* Rh7Pt (Fm-3m): HSEsol DOS near EF (about ±0.4 eV) 0.903 states/eV per atom
* Sr2RuGa6 (P-3), Sn_Ga, 1/18 substitution: DFT-LDA DOS near EF (about ±0.4 eV) 0.457 states/eV per atom
* A15 V3Al, In_Al, 25% In substitution: N12 DOS near EF (about ±0.4 eV) 1.437 states/eV per atom
* TaPd14Cu (P4/mmm), neutral Cu_Pd (site 3 of 5), cell size N_atoms = 32: r2SCAN+SOC DOS near EF (about ±0.4 eV) 0.912 states/eV per atom
* Co6HfSi4 (P-6m2): AM05 DOS near EF (about ±0.4 eV) 0.623 states/eV per atom
* Hf5Te8 (C2/m), neutral B_i, cell size N_atoms = 26: N12-SX DOS near EF (about ±0.4 eV) 0.317 states/eV per atom
* VSb2Se4 (C2/m): rVV10 (remark: doubtful: it relaxed to a cell whose proportions differ from the given one's by over 8%) DOS near EF (about ±0.4 eV) 0.473 states/eV per atom, spin polarization around the Fermi energy 66.22 %, maximum local spin moment 2.492 μ_B
* LaCoGeN (P4/nmm): DFT (PBEsol) DOS near EF (about ±0.4 eV) 0.501 states/eV per atom
* Mo3S3Br (R-3): r2SCAN+D3(BJ) DOS near EF (about ±0.4 eV) 0.520 states/eV per atom
* Co2Ga3 (P-3m1), Hg_Ga (11-fold site), 5.56% Hg substitution: DFT (PBEsol) DOS near EF (about ±0.4 eV) 0.800 states/eV per atom
* HfNb2Mo (F-43m), Zr_Hf, 1/8 substitution: hybrid DFT (HSE06) DOS near EF (about ±0.4 eV) 1.164 states/eV per atom
* ErPt2 (Fd-3m), Zr_Er, 1/8 substitution: DFT (r2SCAN) (remark: not the ground state; doubtful) DOS near EF (about ±0.4 eV) 1.506 states/eV per atom, total spin moment per cell 19.82 μ_B
* Nb2Fe (I4/mmm), neutral Nb vacancy, 27-atom cell: DFT (PBEsol) DOS near EF (about ±0.4 eV) 1.052 states/eV per atom, total spin moment per cell 0.000 μ_B, maximum local spin moment 0.000 μ_B
* BaPt2Sb2 (C2/m), neutral Va_Ba, cell size N_atoms = 40: r2SCAN+SOC DOS near EF (about ±0.4 eV) 0.487 states/eV per atom
* Mo12Ir2PtAl (Pmm2): DFT (r2SCAN) DOS near EF (about ±0.4 eV) 0.852 states/eV per atom
* Mg2Hf2Ti (I4/mmm), Li substituting for Mg, 1 in 10: hybrid DFT (HSE06) DOS near EF (about ±0.4 eV) 0.603 states/eV per atom
* Si8CGe7 (Pmm2), Bi_Si (site 4 of 6), 1/16 substitution: DFT (PBEsol) DOS near EF (about ±0.4 eV) 0.117 states/eV per atom
* MgZrRhCu (F-43m), neutral Cu_Mg, cell size N_atoms = 32: SOGGA DOS near EF (about ±0.4 eV) 0.734 states/eV per atom
* RhIr2Te6 (C2/m), Bi substituting for Ir, 1 in 12: hybrid DFT (HSE06) DOS near EF (about ±0.4 eV) 0.250 states/eV per atom
* CaCu3 (R-3m): SCAN+rVV10 DOS near EF (about ±0.4 eV) 0.383 states/eV per atom
* La4AsTe7 (P-4m2), neutral H_i, cell size N_atoms = 24: DFT (PBEsol) DOS near EF (about ±0.4 eV) 0.258 states/eV per atom
* MnCuSn2S6 (Pm): rev-vdW-DF2 DOS near EF (about ±0.4 eV) 0.290 states/eV per atom, spin polarization around the Fermi energy 12.36 %, maximum local spin moment 3.816 μ_B, ΔE_mix vs. P21/m CuSnS3 and P21/m MnSnS3 -14.66 meV/atom
* A15 V3Sn, Mg_Sn, 1/8 substitution: DFT (PBEsol) DOS near EF (about ±0.4 eV) 1.420 states/eV per atom
* LaAu3In4 (P4/mmm), Cd_Au (5-fold site), 1/12 substitution: DFT (r2SCAN) DOS near EF (about ±0.4 eV) 0.405 states/eV per atom
* Au4Zn3In (P4/mmm), neutral Zn_Au, cell size N_atoms = 32: r2SCAN+SOC DOS near EF (about ±0.4 eV) 0.230 states/eV per atom
* Hf3Nb3TiC7 (Cm), neutral Va_C (site 4 of 7), cell size N_atoms = 42: DFT (PBEsol) DOS near EF (about ±0.4 eV) 0.272 states/eV per atom
* TaSn3S7Se (P3m1), neutral Se_Sn (site 3 of 3), cell size N_atoms = 36: r2SCAN+D3(BJ) DOS near EF (about ±0.4 eV) 0.189 states/eV per atom
* Ti2NbMo5 (I4/mmm), Ta_Nb, 1/4 substitution: DFT (PBEsol) DOS near EF (about ±0.4 eV) 0.973 states/eV per atom
* Sr2Au4Ga3Al (P-4m2), neutral Ga_i, cell size N_atoms = 30: r2SCAN+D4 DOS near EF (about ±0.4 eV) 0.379 states/eV per atom
* MnFePd2Ni4 (Pmm2), Ag substituting for Pd (next to 2 Fe, 2 Mn, 6 Ni and 2 Pd), 1 in 8: DFT (PBEsol) DOS near EF (about ±0.4 eV) 0.872 states/eV per atom, spin polarization around the Fermi energy -25.58 %, total spin moment per cell 37.9 μ_B, maximum local spin moment 3.390 μ_B
* Ti4VO8 (C2/m), Co substituting for Ti (site 3 of 3), 1 in 8: DFT (PBEsol) DOS near EF (about ±0.4 eV) 0.396 states/eV per atom, spin polarization around the Fermi energy -4.41 %, total spin moment per cell 2.407 μ_B, maximum local spin moment 1.963 μ_B
* SrAu8Ag3 (Cm), Li substituting for Ag (next to 4 Ag and 12 Au), 16.7% Li: DFT (PBEsol) DOS near EF (about ±0.4 eV) 0.266 states/eV per atom